Computed values

| crystal | symmetry | case | method | remark | result |
|---|---|---|---|---|---|
| LiPbAs | P4_2/mmc, No. 131 | - | DFT-PBE | - | frequency of the lowest Γ-point optical mode (negative values denote imaginary frequencies) -114.1 cm-1 |
| Bi2RuFeO6 | R3 | -3% biaxial strain in the (11-20) plane, other dimensions held | DFT-PBEsol | doubtful | magnetic moment per atom 0.2 μB/atom |